Computed values

AcMg2Cd4 (space group I4/mmm); r²SCAN; net magnetic moment μ: 0.00 μB/atom
Be9Sn4Te13 (space group P3m1, no. 156); r2SCAN+rVV10; net magnetic moment μ: 0.00 μB/atom